{"compound": "CaZn2AlSi", "space_group": "Imm2, No. 44", "method": "DFT-PBEsol", "lowest optical phonon at the zone centre (negative if imaginary) [cm⁻¹]": 111.0, "electron-phonon coupling constant λ": 0.213, "electrons' mean free path at 300 K [nm]": 19.37}